Simulation summary

When the reaction O-H* + HfCp2Me2 → O-Hf(C5H5)Me2* + CpH (HfCp2Me2 = bis(cyclopentadienyl)dimethylhafnium) at a full inhibitor layer of bis(dimethylamino)dimethylsilane (bound by SiMe2(NMe2)2 + H* → SiC4H12N* + C2H7N; 1.7 per nm²) on OH-terminated amorphous HfO2 (6.7 OH nm⁻²) (supercell area 1.19 nm², p_gas = 10 Pa) is calculated with transition-state theory on rev-vdW-DF2//r²SCAN+rVV10 (remark: not checked against measurements; an upper limit; from a constrained structure, not a true saddle; includes a rearrangement of the surface; one patch of a glass that a learned potential made; the true top may be higher; with estimated vibrations), the log10 of the forward rate constant from the adsorbed state (s⁻¹) at 250 °C is -14.0. When Si3N4 (P63/m) (β-Si3N4-type structure, in shear on (0001) along [-12-10], other stresses relaxed) is calculated with DFT-PBEsol (remark: the same calculation in r2SCAN missed its lab check; the crystal gives way abruptly), the theoretical strength in shear τth (first local maximum of the Cauchy stress) is 23.7 GPa. When Ca2Ag7 (No. 63) (DFT-r2SCAN optimised structure, b0 < a0 < c0) is calculated with PBEsol + Boltzmann transport with a constant mean free path (remark: the same calculation in r2SCAN missed its lab check), the Hall carrier density at 295 K from the absolute value of the average Hall coefficient is 1.58 ×10²² cm⁻³ and the Hall mobility at 295 K normalized to a 1 nm mean free path is 2.35 cm²/Vs. When W substituting for Hf in HfZrO4 (No. 7) (M_tot = 2 μ_B at q = 0, M_tot = 3 μ_B at q = -1) is calculated with HSE06 + one-dimensional multiphonon theory (remark: from an extrapolated curve; such values missed their lab check badly, and real capture can be far faster), the electron capture cross-section σn at 300 K via direct multiphonon emission, defect charge q = 0 before capture is 2.9e-16 cm², the electron capture cross-section σn at 150 K via direct multiphonon emission, defect charge q = 0 before capture is 3.1e-16 cm², the electron capture cross-section σn at 450 K via direct multiphonon emission, defect charge q = 0 before capture is 2.8e-16 cm², the Cn (300 K, direct multiphonon capture, defect charge q = 0 before capture) is 2.6e-09 cm³/s and the activation energy of the electron capture cross-section near 300 K, charge state 0 is 0.00 eV.